rev-vdW-DF2 predicts that an ordered monolayer of the phosphonic acid C11H25O4P (R-PO(OH)2 → RPO3H* + ½ H2, R = 11-hydroxyundecyl) on clean Pt(111) (3.75 molecules per nm², 1 per cell) (remark: this kind of calculation missed its lab check) has a monolayer thickness d between the uppermost atoms of the uncoated substrate and of the molecules, neglecting H of 12.7 Å.
DD-PBE0 gives oxygen vacancy in 4:1:1 amorphous In-Ga-Sn oxide (In:Ga:Sn cation ratio) (mean over sites, Fermi level at the conduction band minimum, against ½O2) (remark: a learned potential made the glass; not checked against measurements; some of its traps are shallow in r2SCAN, and may ionise in a larger cell) an E^f (q = 0) of 3.39 eV.
ωB97M-V/SMD//B3LYP-D4 with 12 explicit outer waters and a learned potential's vibrations gives the aqueous conversion of [TiO(C6H5O3)(OH)3]²⁻ (octahedral, singlet, ligand bound by 1 carbonyl O and 1 phenolic O) to [TiO(C6H5O3)(OH)3]²⁻ (trigonal bipyramidal, singlet, ligand bound by 1 phenolic O) (ligand, in any protonation state: maltolate) (remark: not checked against measurements; unsure by about 10 kJ/mol) a standard-state Gibbs free energy change (25 °C) of 16.0 kJ mol⁻¹.
ωB97M-V//ωB97X-D3(BJ) gives the product complex of the gas-phase silylation Sc(Me-amd)Cp2 + Si2H6 → Sc(SiH3)Cp2 + SiH3N(C(CH3)(NCH3))(CH3) (singlet; Me-amd: N,N'-dimethylacetamidinate) (remark: not checked against measurements) a H(298 K) − ΣH(free reactants, 298 K) of 45.1 kJ mol⁻¹.
r2SCAN on HSE06 geometries gives the Ti_{Hf}–Zr_{Hf} complex in ferroelectric orthorhombic HfO2 (charge -2, spin 1, about C1 symmetry, nucleus: O with 1 Zr at 2.03 Å, 1 Hf at 2.04 Å and 1 Ti at 2.15 Å, 2.15 Å from the atom with the most spin) (remark: the electron may be partly the host's own) a N↑ − N↓ in the atom's Voronoi cell of 0.030 electrons.
r2SCAN gives an O atom (bonded to 4 Zn; 2.50 Å from the defect) at an O vacancy (charge +2; the missing O was bonded to 4 Zn; nearest metals Zn at 1.6 Å, Zn at 1.9 Å, Zn at 2.2 Å, Zn at 2.5 Å and Zn at 3.1 Å) in a-Ga-Zn-O (cation ratio Ga:Zn = 1:5) (remark: not checked against measurements; a learned potential made the glass; includes a lasting rearrangement of the glass; without the cell's charged background, about 0.2 eV higher per unit of positive charge; with the core hole its sign may differ) a ΔEB(O 1s, initial state) with respect to the pristine-film O average of 0.28 eV and an initial-state ΔBE(O 1s) vs. the same atom without the defect of 0.28 eV.
PBEsol predicts that planar-constrained hexagonal h-AlN with 2.08% of the cations replaced by Li and 4.17% by Hf (stress-free, one quasi-random Al45Hf2LiN48 cell) (remark: the same calculation in HSE06 missed its lab check) has a calculated electronic band gap (counting any defect levels) of 3.07 eV.
PBEsol ΔSCF on r2SCAN+rVV10 geometries predicts that a C atom (in CH3; bonded to 3 H, and to 2 Cu of the surface; one of 2 alike) of reacted InMe3 (split into CH3In (on Cu) and 2 × CH3 (on Cu)) on bare Cu(100) (coverage 0.99 per nm²) (remark: its lab check passed, but had no case like this; other products may be lower) has a C 1s core-level binding energy (CLBE, Fermi-level reference, aligned to one measured peak) of 283.59 eV.